Simulation summary

Task: estimate the HSE06 hybrid DFT result for Y2CsH7 [No. 65].
Answer: density 3.126 g/cm³, mean distance to the nearest neighbour 2.260 Å, lattice constant a 6.778 Å, lattice constant b 11.48 Å, lattice constant c 4.339 Å and mean distance from the H site to its first shell of neighbours 2.344 Å

Q: What does r2SCAN meta-GGA give for Zn5Au [No. 216]?
A: The density is 9.865 g/cm³, the mean distance to the nearest neighbour is 2.640 Å, the lattice constant a is 7.066 Å and the shortest distance from Au to another atom is 2.929 Å.

Task: estimate the DFT (PBEsol) result for GaCo4Ru3 [No. 123].
Answer: density 10.78 g/cm³, mean distance to the nearest neighbour 2.524 Å, lattice constant a 3.602 Å, lattice constant c 7.230 Å and mean distance from the Ru site to its 8 nearest neighbours 2.533 Å

Q: What does HSE06 hybrid DFT give for Cu2BiScSe4 [Amm2]?
A: The density is 5.707 g/cm³ and the mean distance to the nearest neighbour is 2.509 Å.

Task: estimate the DFT (PBEsol) result for FeAl [Pm-3m] (+1% uniaxial strain along [110]).
Answer: density 5.940 g/cm³, mean distance to the nearest neighbour 2.461 Å, shortest distance from Al to its first shell of neighbours 2.461 Å, longest distance from Al to its first shell of neighbours 2.476 Å and mean transverse strain -0.238 %
In the lab, unstrained FeAl (Pm-3m) shows a density of 5.56 g/cm³.

Task: estimate the rVV10 result for C7H8Te [P21].
Answer: density 2.043 g/cm³, mean distance to the nearest neighbour 1.187 Å, lattice constant a 5.620 Å, lattice constant b 6.456 Å, lattice constant c 10.22 Å and β of the conventional cell 105.5 °

Q: What does r2SCAN meta-GGA give for SnZrNi2O6 [No. 146] (magnetic moments reversed on every other (0001) plane)?
A: The density is 6.304 g/cm³ and the mean distance to the nearest neighbour is 2.041 Å.

Q: What does r2SCAN meta-GGA give for MoK2Br5I [No. 107]?
A: The density is 3.818 g/cm³, the mean distance to the nearest neighbour is 2.815 Å, the lattice constant a is 7.299 Å, the lattice constant c is 11.44 Å and the mean distance from the K site to its 12 nearest neighbours is 3.790 Å.

Task: estimate the r2SCAN meta-GGA result for Ag2CdSnSe3Te [Ama2].
Answer: density 5.696 g/cm³, mean distance to the nearest neighbour 2.613 Å, lattice constant a 8.696 Å, lattice constant b 8.659 Å and lattice constant c 12.57 Å

Task: estimate the r2SCAN meta-GGA result for CuPt5P [No. 123].
Answer: density 17.07 g/cm³, mean distance to the nearest neighbour 2.516 Å, lattice constant a 3.874 Å, lattice constant c 6.933 Å and mean distance from the Cu site to its 12 nearest neighbours 2.772 Å

Task: estimate the r2SCAN+rVV10 result for VZrS3Se [No. 6].
Answer: density 4.188 g/cm³, mean distance to the nearest neighbour 2.449 Å, lattice constant a 5.886 Å, lattice constant b 3.515 Å, lattice constant c 6.080 Å and β of the conventional cell 90.10 °

Q: What does DFT (PBEsol) give for GaAl2CuMn2 [No. 139]?
A: The density is 6.417 g/cm³, the mean distance to the nearest neighbour is 2.576 Å, the lattice constant a is 3.848 Å, the lattice constant c is 20.77 Å and the mean distance from the Mn site to its 14 nearest neighbours is 2.746 Å.

Task: estimate the r2SCAN meta-GGA result for Ta6Nb2HfC6 [No. 71].
Answer: density 12.76 g/cm³, mean distance to the nearest neighbour 2.156 Å, lattice constant a 4.423 Å, lattice constant b 9.440 Å, lattice constant c 9.491 Å and mean distance from the Nb site to its 4 nearest neighbours 2.240 Å

Task: estimate the r2SCAN meta-GGA result for GaSc3Y4O12 [No. 2].
Answer: density 5.206 g/cm³, mean distance to the nearest neighbour 2.086 Å, lattice constant a 5.382 Å, lattice constant b 5.681 Å, lattice constant c 7.848 Å and mean distance from the Sc site to its 6 nearest neighbours 2.099 Å

Q: What does r2SCAN+rVV10 give for Sn2GeCdSe4 [No. 6]?
A: The density is 6.011 g/cm³, the mean distance to the nearest neighbour is 2.651 Å, the lattice constant a is 4.382 Å, the lattice constant b is 4.042 Å, the lattice constant c is 11.63 Å and the β of the conventional cell is 98.01 °.

Q: What does r2SCAN meta-GGA give for YCd2SrTe4 [No. 10]?
A: The density is 5.881 g/cm³, the mean distance to the nearest neighbour is 3.125 Å, the lattice constant a is 7.775 Å, the lattice constant b is 4.411 Å, the lattice constant c is 7.961 Å and the β of the conventional cell is 109.5 °.

Task: estimate the r2SCAN meta-GGA result for copper cadmium tin selenide [No. 38].
Answer: density 5.651 g/cm³ and mean distance to the nearest neighbour 2.453 Å
Experimentally, Cu2CdSnSe4 (tetragonal, I-42m) has a density of 5.77 g/cm³.

Q: What does r2SCAN+rVV10 give for MoPt2SnTe8 [No. 10]?
A: The density is 8.290 g/cm³, the mean distance to the nearest neighbour is 2.733 Å, the lattice constant a is 7.086 Å, the lattice constant b is 3.969 Å, the β of the conventional cell is 91.62 ° and the mean distance from the Te site to its 3 nearest neighbours is 2.775 Å.

Q: What does r2SCAN meta-GGA give for Au6Hf4CdMg3 [No. 6]?
A: The density is 12.26 g/cm³, the mean distance to the nearest neighbour is 2.758 Å, the lattice constant a is 7.999 Å, the lattice constant b is 4.611 Å, the lattice constant c is 8.093 Å and the β of the conventional cell is 109.2 °.

Q: What does r2SCAN meta-GGA give for BiInAg3Ni [No. 156]?
A: The density is 10.06 g/cm³, the mean distance to the nearest neighbour is 2.774 Å, the lattice constant a is 4.550 Å, the lattice constant c is 6.497 Å and the mean distance from the Ag site to its 10 nearest neighbours is 2.962 Å.

Q: What does r2SCAN+D3(BJ) give for Ag2TeBr6 [No. 148] (R3-type order, 33% pairs of dissimilar atoms)?
A: The density is 5.579 g/cm³, the mean distance to the nearest neighbour is 2.826 Å, the lattice constant a is 7.212 Å and the lattice constant c is 32.62 Å.

Q: What does r2SCAN meta-GGA give for Bi2Ti3ScP2 [No. 187] (P3m1-type order, 28% pairs of dissimilar atoms)?
A: The density is 7.061 g/cm³ and the mean distance to the nearest neighbour is 2.592 Å.

Task: estimate the r2SCAN meta-GGA result for Rb2Cs2TeSe [No. 11].
Answer: density 3.475 g/cm³, mean distance to the nearest neighbour 3.583 Å, lattice constant a 8.515 Å, lattice constant b 6.016 Å, lattice constant c 12.00 Å and β of the conventional cell 90.05 °

Task: estimate the r2SCAN meta-GGA result for In3B2AsSb4 [No. 44].
Answer: density 5.822 g/cm³, mean distance to the nearest neighbour 2.545 Å, lattice constant a 4.136 Å, lattice constant b 4.152 Å, lattice constant c 30.83 Å and mean distance from the B site to its 4 nearest neighbours 2.379 Å

Q: What does DFT (PBEsol) give for Zn2Pd2Co2ZrHf [No. 115]?
A: The density is 10.45 g/cm³, the mean distance to the nearest neighbour is 2.662 Å, the lattice constant a is 4.445 Å, the lattice constant c is 5.880 Å and the mean distance from the Pd site to its 8 nearest neighbours is 2.665 Å.

Task: estimate the r2SCAN meta-GGA result for Sn3GeO8 [Immm].
Answer: density 6.735 g/cm³, mean distance to the nearest neighbour 1.965 Å, lattice constant a 6.253 Å, lattice constant b 6.617 Å, lattice constant c 6.635 Å and mean distance from the Sn site to its 6 nearest neighbours 2.058 Å

Task: estimate the r2SCAN meta-GGA result for Nb4LiAlC2 [P-6m2].
Answer: density 5.853 g/cm³, mean distance to the nearest neighbour 2.374 Å, lattice constant a 3.106 Å, lattice constant c 14.59 Å and mean distance from the Li site to its 12 nearest neighbours 3.127 Å

Q: What does DFT (PBEsol) give for Co2U [No. 227]?
A: The density is 14.94 g/cm³, the mean distance to the nearest neighbour is 2.548 Å, the lattice constant a is 6.815 Å and the mean distance from the Co site to its first shell of neighbours is 2.588 Å.
Measurements on Co2U (Fd-3m) find a density of 13.83 g/cm³ (C15) and a = 6.992 Å (C15, X-ray diffraction).

Task: estimate the DFT (PBEsol) result for Pd8Cr [No. 139] (magnetic moments reversed on every other (110) plane).
Answer: density 11.63 g/cm³ and mean distance to the nearest neighbour 2.688 Å

Q: What does r2SCAN meta-GGA give for BeSiSb2 [No. 39]?
A: The density is 4.711 g/cm³, the mean distance to the nearest neighbour is 2.479 Å, the lattice constant a is 8.254 Å, the lattice constant b is 8.253 Å and the lattice constant c is 11.62 Å.

Task: estimate the DFT (PBEsol) result for Ti2Mn2Pd2AlGe [P-4m2].
Answer: density 8.031 g/cm³, mean distance to the nearest neighbour 2.570 Å, lattice constant a 4.225 Å, lattice constant c 6.001 Å and mean distance from the Pd site to its 8 nearest neighbours 2.591 Å

Task: estimate the r2SCAN meta-GGA result for PdCoAs [No. 216].
Answer: density 9.000 g/cm³, mean distance to the nearest neighbour 2.433 Å, lattice constant a 5.618 Å and shortest distance from Pd to another atom 2.433 Å